Computed values

We ran DLPNO-CCSD(T)/CBS//B3LYP-D4 plus ωB97M-V/SMD solvation on the aqueous cleavage of the Si-O bond of Si(OH)2F-OSiH3 (a cluster model of SiO2) by HF with H3O⁺ (3 further explicit waters, etchant at 1 mol/L, its parts already together, associative path) (remark: this method missed its lab check) and found that its Gibbs free energy of the reactant complex relative to the separated reactants at 25 °C is 26.4 kJ mol⁻¹, its Gibbs free energy of the first transition state (Si-F bond formation and H transfer) relative to the separated reactants at 25 °C is 60.2 kJ mol⁻¹, its relative free energy ΔG of the adduct IM1 at 25 °C (separated reactants taken as zero) is 34.9 kJ mol⁻¹, its ΔG of the second intermediate vs. separated reactants (adduct, 25 °C) is 32.2 kJ mol⁻¹, its G_rel of the 3rd TS (Si-O bond-breaking step, T = 25 °C, zero at isolated reactants) is 40.4 kJ mol⁻¹ and its free energy of the product complex with respect to the isolated reactants at 25 °C is 16.3 kJ mol⁻¹.
We ran r2SCAN-D4/SMD//B3LYP-D4 on the oxidative attack of peracetic acid on the Si–Ge bond of SiH3–GeH3 (a cluster mimicking SiGe) in aqueous medium (etchant conc. 1 M, single-step oxidation, 3 added explicit H₂O) (remark: this method missed its lab check) and found that its Gibbs free energy of the reactant complex relative to the separated reactants at 25 °C is 24.4 kJ mol⁻¹, its Gibbs energy of the transition state relative to the separated reactants (Si-O forms, Ge-O forms, Si-Ge breaks, O-O breaks and H transfer, 25 °C) is 73.4 kJ/mol and its free energy of the product complex with respect to the isolated reactants at 25 °C is -395.9 kJ mol⁻¹.